First-principles data

- HfZrO4 [#7], aluminum on the zirconium site neighboring a hydrogen interstitial defect, polar orthorhombic phase, Hf and Zr in alternate (001) planes, charge +1, spin 1/2, about C1 symmetry, nucleus: Zr with 7 O at 2.04 to 2.25 Å, 2.04 Å from the atom with the most spin: r2SCAN on HSE06 geometries (remark: a lower, rearranged state exists; the isotropic part lacks core polarization; in a test radical the isotropic part was over 25% off the all-electron value) axial ⁹¹Zr hyperfine coupling b (A∥ = a + 2b) 0.60 MHz